Crystal  Symmetry  Case  Theory  Density of states N(E) averaged over approximately E_F ± 0.2 eV [states/eV per atom]
Ir5Ni  Cmmm  on the lattice of Co5Ni  DFT (LDA)  0.863